Within RPBE ΔSCF on r2SCAN+rVV10 geometries, a surface Cu atom (bonded to 8 Cu, and to N of the adsorbate; level with the adsorbate-free surface's top heavy atom; one of 4 alike) beside reacted NF3 (split into FN (on Cu) and 2 × F (on Cu)) on clean Cu(100) (coverage 0.99 × 10¹⁴ cm⁻²) (remark: its lab check passed, but had no case like this; other products may be lower) is found to have a Cu 2p3/2 BE (vs. E_F, one-point calibration to experiment) of 932.51 eV and a Cu 2p3/2 binding energy shift relative to the substrate peak of -0.30 eV.